Calculated properties

Formula	Symmetry	Case	Functional	First-shell C bond distance (max.) [Å]	(001) out-of-plane strain [%]
TiCrCN	#47	ε_biax = +1.2% in the (001) plane	PBE	2.150	-0.448